LDA gives a ZrSSe (S-Zr-Se from the bottom) on PtSe₂ bilayer with the PtSe₂ layer on AbC and the ZrSSe layer on BcA sites (sites labeled bottom to top, uppercase for anions and lowercase for cations, strained to the same lattice parameter) (remark: not checked against measurements) an E − E(AbC AbC) of 35.86 meV per unit cell, a perpendicular distance between facing atomic planes of neighbouring layers of 2.895 Å, a ΔV (top vacuum − bottom vacuum) of -192.9 mV, an interlayer C-mode frequency (rigid-layer approximation) of 12.8 cm^-1 and a layer-breathing mode (LBM) frequency for rigid layers of 31.0 cm^-1.
LDA predicts that a parallel bilayer of CdI2-type ZnCl2 in AbC CaB stacking (sites labeled bottom to top, uppercase for anions and lowercase for cations) (remark: not checked against measurements) has an E − E(AbC AbC) of 34.90 meV per unit cell and a perpendicular distance between facing atomic planes of neighbouring layers of 3.568 Å.
rev-vdW-DF2 gives a SnSSe (S-Sn-Se from the bottom) on HfSe₂ bilayer midway between AbC AbC and AbC BcA stacking (sites labeled bottom to top, uppercase for anions and lowercase for cations, strained to the same lattice parameter) (remark: not checked against measurements; sensitive to the choice of valence shells) an E − E(AbC AbC) of 29.33 meV per unit cell and a perpendicular distance between facing atomic planes of neighbouring layers of 3.102 Å.
r²SCAN+rVV10 gives a bilayer of BiTeI (I-Bi-Te from the bottom) on BiTeI (Te-Bi-I from the bottom) with its upper layer shifted 5/6 of the cell's long diagonal from AbC CaB stacking (sites lettered from the bottom, anions in capitals, AbC AbC is at 1/3) (remark: not checked against measurements) an E − E(AbC AbC) of 50.46 meV per unit cell and a perpendicular distance between facing atomic planes of neighbouring layers of 3.779 Å.
HSE06-D3(BJ) on r²SCAN+rVV10 geometries gives a parallel bilayer of CdBr2 in AbC CaB stacking (sites labeled bottom to top, uppercase for anions and lowercase for cations) (remark: not checked against measurements; sensitive to the layer spacing, which this method didn't relax) an E − E(AbC AbC) of 81.36 meV per unit cell.
r²SCAN+rVV10 predicts that a parallel bilayer of CaI2 with its upper layer shifted 5/12 of the cell's long diagonal from AbC CaB stacking (bottom-up stacking notation with anions in capitals, the AbC AbC registry lies at 1/3) (remark: not checked against measurements) has an E − E(AbC AbC) of 9.91 meV per unit cell and a perpendicular distance between facing atomic planes of neighbouring layers of 3.549 Å.